DFT results

NiAuIn4 intermetallic (P4/mmm)
functional: HSE12
density of states N(E) averaged over approximately E_F ± 0.2 eV: 0.282 states/eV per atom

PuPt2Si2 (plutonium platinum silicide) (P4/nmm), (100) surface, film thickness 4.2 Å
functional: SOGGA
remark: not the ground state
density of states N(E) averaged over approximately E_F ± 0.2 eV: 2.425 states/eV per atom
spin polarisation in the vicinity of the Fermi level: 70.73 %
maximum site-projected spin moment: 5.243 Bohr magnetons

YScSe2 (yttrium scandium selenide) (R3m), (11-20) surface, film thickness 9.6 Å
functional: PBEsol
density of states N(E) averaged over approximately E_F ± 0.2 eV: 0.622 states/eV per atom

GdPt2Si2 (P4/nmm), (100) surface, 4.2 Å film
functional: HSE06
density of states N(E) averaged over approximately E_F ± 0.2 eV: 0.386 states/eV per atom
spin polarisation in the vicinity of the Fermi level: -14.00 %
maximum site-projected spin moment: 7.094 Bohr magnetons

Ti3Ni intermetallic, (001)-oriented film, thickness ≈ 8 Å
functional: r2SCAN
density of states N(E) averaged over approximately E_F ± 0.2 eV: 1.355 states/eV per atom

Ti2TaNi (P4/mmm), (110) surface, 8.4 Å film
functional: WC
density of states N(E) averaged over approximately E_F ± 0.2 eV: 1.296 states/eV per atom

CoPt4Pd intermetallic (P4/mmm)
functional: v2-sregTM
density of states N(E) averaged over approximately E_F ± 0.2 eV: 1.330 states/eV per atom
spin polarisation in the vicinity of the Fermi level: -20.66 %
maximum site-projected spin moment: 2.086 Bohr magnetons

NbCoGe (Pnma), (010) surface, 7.4 Å film
functional: r2SCAN
density of states N(E) averaged over approximately E_F ± 0.2 eV: 0.949 states/eV per atom

Pt2AgGa2 intermetallic (P4/mbm), (100) surface, film thickness 7.4 Å
functional: optB88-vdW
density of states N(E) averaged over approximately E_F ± 0.2 eV: 0.322 states/eV per atom

TiPd2In intermetallic (P6_3/mmc)
functional: optPBE-vdW
density of states N(E) averaged over approximately E_F ± 0.2 eV: 0.435 states/eV per atom

LaRhGa3 (I4mm)
functional: PBEsol
density of states N(E) averaged over approximately E_F ± 0.2 eV: 0.598 states/eV per atom
polycrystalline shear modulus in the Voigt-Reuss-Hill approximation: 30.36 GPa
VRH Young's modulus: 82.31 GPa
elastic constant C11: 132.1 GPa
elastic constant C12: 58.38 GPa
elastic constant C13: 85.65 GPa

Co3Pt4Cu intermetallic (P4/mmm), (110) surface, film thickness 5.7 Å
functional: HSE06
remark: doubtful: the cells may be in different spin or electronic states, so their differences needn't come from the stated change
density of states N(E) averaged over approximately E_F ± 0.2 eV: 0.346 states/eV per atom
spin polarisation in the vicinity of the Fermi level: -29.72 %
maximum site-projected spin moment: 2.576 Bohr magnetons